{"compound": "hexagonal C₆Cs₂N₉Na", "space_group": "P6₃/m, no. 176", "method": "r2SCAN meta-GGA", "mean Bader basin volume (Cs) [Å³]": 37.2, "mean Bader basin volume (Na) [Å³]": 8.5, "mean Bader basin volume (C) [Å³]": 7.4, "mean Bader basin volume (N) [Å³]": 20.3}
{"compound": "orthorhombic Co₂NiPt₃", "space_group": "Cmmm, no. 65", "method": "r2SCAN meta-GGA", "mean Bader basin volume (Co) [Å³]": 9.9, "mean Bader basin volume (Ni) [Å³]": 10.1, "mean Bader basin volume (Pt) [Å³]": 16.6}
{"compound": "hexagonal NiPt₂Zn₃Zr₃", "space_group": "P6̄2m, no. 189", "method": "r2SCAN meta-GGA", "mean Bader basin volume (Zr) [Å³]": 13.8, "mean Bader basin volume (Ni) [Å³]": 15.8, "mean Bader basin volume (Pt) [Å³]": 24.4, "mean Bader basin volume (Zn) [Å³]": 15.0}
{"compound": "tetragonal PaC₂ (protactinium dicarbide)", "space_group": "I4/mmm, no. 139", "method": "r2SCAN meta-GGA", "mean Bader basin volume (Pa) [Å³]": 17.4, "mean Bader basin volume (C) [Å³]": 11.3}
{"compound": "RbBiZn2Br8", "space_group": "R-3", "method": "r2SCAN+rVV10", "mean Bader basin volume (Rb) [Å³]": 31.4, "mean Bader basin volume (Bi) [Å³]": 22.0, "mean Bader basin volume (Zn) [Å³]": 13.8, "mean Bader basin volume (Br) [Å³]": 37.2}
{"compound": "tetragonal In₂Mg₈Pd", "space_group": "I4/mmm, no. 139", "method": "r2SCAN meta-GGA", "mean Bader basin volume (Mg) [Å³]": 8.8, "mean Bader basin volume (Pd) [Å³]": 56.5, "mean Bader basin volume (In) [Å³]": 54.9}
{"compound": "rhombohedral F₆MnW", "space_group": "R3̄, no. 148", "method": "r2SCAN+U", "mean Bader basin volume (Mn) [Å³]": 10.0, "mean Bader basin volume (W) [Å³]": 11.3, "mean Bader basin volume (F) [Å³]": 15.5}
{"compound": "monoclinic O₃P₄S₆", "space_group": "P2₁/m, no. 11", "method": "r2SCAN+rVV10", "mean Bader basin volume (P) [Å³]": 9.7, "mean Bader basin volume (O) [Å³]": 14.6, "mean Bader basin volume (S) [Å³]": 31.7}